| formula | space group | case | method | remark | result |
|---|---|---|---|---|---|
| zinc blende indium arsenide | F4̄3m | Ag-for-In substitution | HSE06 hybrid DFT | this charge state isn't settled | distance from the Ag atom to its nearest neighbour, As (charge 0) 2.54 Å; displacement of the Ag atom from the lattice site (charge 0) 0.05 Å; distance from the Ag atom to its nearest neighbour, As (charge -1) 2.54 Å; displacement of the Ag atom from the lattice site (charge -1) 0.03 Å |
| CuAu-ordered GaAlAs₂ | P4̄m2 | Ag-for-Ga substitution, ordered alloy | HSE06 hybrid DFT | - | distance from the Ag atom to its nearest neighbour, As (charge +1) 2.57 Å; displacement of the Ag atom from the lattice site (charge +1) 0.04 Å; distance from the Ag atom to its nearest neighbour, As (charge 0) 2.53 Å; displacement of the Ag atom from the lattice site (charge 0) 0.03 Å |